First-principles data

According to DFT-HSE06, Gd$_{3}$ZrO (P$\bar{4}$m2, #115) has an average volume per atom of 24 Å^3/atom.

According to AM05, MoCu6Zn (P4/mmm) (remark: doubtful: it includes the strain energy of another functional's geometry) has a formation energy of 0.2 eV per atom.

At the GFN1-xTB (tight binding) level, In2Ga3N5 (I-4m2) shows a bulk modulus B$_{0}$ of 90 GPa.

According to PET-OMat-S (machine-learned potential), SnSi$_{6}$C (Pm, #6) (biaxial ε$_{∥}$ = -1.5%, (100) plane) has a lowest zone-center optical phonon frequency (negative if imaginary) of 62.84 cm-1.

According to DFT-HSE06, CsPdO$_{6}$Cl (P312, #149) has a calculated minimum direct band gap of 3.303 eV.

According to DFT (LDA), Ir$_{4}$Pt (I4/m, #87) has a N(E) within ~0.4 eV of E$_{F}$ of 1.028 states/eV per atom.

At the DFT-HSE06 level, LaPtSi (I4$_{1}$md, #109) shows a N(E) within ~0.2 eV of E$_{F}$ of 0.481 states/eV per atom.

At the DFT-r2SCAN level, BaZnO2 (P3121) (-3% uniaxial strain along [1-100]) (remark: without LO-TO splitting) shows a highest Γ-point phonon frequency of 645 cm-1.

According to DFT-HSE06, SrAgCuGe2 (I-4m2) has a formation energy of -0.3 eV per atom.

At the DFT-HSE06 level, HfSi (hafnium monosilicide) (P6$_{3}$/mmc, #194) shows a N(E) within ~0.2 eV of E$_{F}$ of 0.116 states/eV per atom.

At the rVV10 level, GaCl (gallium monochloride) (Cmcm, #63) (-0.8% [001] uniaxial strain) shows a mean ε$_{trans}$ of 0.445 %.

According to DD-RSH-CAM, AgBiF$_{4}$ (P4/mmm, #123) has a calculated energy band gap of 6.0 eV.